First-principles data

Calculations on antifluorite Li₂O (pressurized to 6 GPa) with GLLB-SC yield an electron band mass of 0.57 m_e.

Calculations on monoclinic HgZn₇SeTe₇ (space group Pm, no. 6) with PBEsol yield an electron band mass of 0.07 m_e.

With PBEsol, we obtain for orthorhombic ordered Sc₀.₅In₀.₅N (space group Pmmm, no. 47) an electron band mass of 0.32 m_e.

As measured, unstrained TiO2 (anatase, I41/amd) has an electron mass of 1 m_e (smallest effective mass, slightly oxygen-deficient). With AM05, we obtain for TiO₂(B) (space group C2/m, no. 12) (+3.6% [001] uniaxial strain, lateral dimensions fixed) an electron band mass of 1.74 m_e.